Simulation summary

## ScAu6Si2 (space group P4/mmm)
DFT-r2SCAN results
average QTAIM charge of Sc: 1.67 e
average QTAIM charge of Au: -0.44 e
average QTAIM charge of Si: 0.49 e